{"formula": "CaYLuO4", "sg": "#36", "xc": "r²SCAN", "enthalpy of mixing ΔH_mix from the Cmcm end members CaLu2O4 and CaY2O4 [meV/atom]": 0.889}